Calculated properties

Compound, System, Method, Remark, "Free energy of activation ΔG_act (25 °C, max. rise from reactants or any prior minimum) [kJ/mol]"
Si–H oxidation in SiH(GeH3)2–H (SiGe cluster model) by H2O2(aq), "3 further explicit waters, etchant at 1 mol/L, an alternative to the lowest path found, one-step oxidation", ωB97M-V/C-PCM//B3LYP-D4, this method missed its lab check, 155.5